Computed values

DFT (r2SCAN) run on trigonal Ba5Zr2P3 in No. 156 finished: calculated band gap = 0.00 eV
DFT (r2SCAN) run on monoclinic Y2BeSi2 in No. 12 finished: magnetic moment per atom = 0.16 μB/atom